First-principles data

Calculations on MnAu2 (space group I4/mmm, no. 139) with r²SCAN (remark: the magnetic order is undecided) yield a net magnetization of 1.40 μB/atom. In experiments on it, the saturation moment per atom is 1.16 μB (tetragonal, in a saturating field, field-induced ferromagnetic state, extrapolated to infinite field and 0 K, magnetization).